- Pd₁₀SeS [#2]: GGA-PBEsol atomic volume 14.7 Å³ per atom
- FrCuF₃ [#140]: PET-MAD-S 1.6 (machine-learned potential) (remark: without LO-TO splitting) highest optical phonon frequency at Γ 534 cm^-1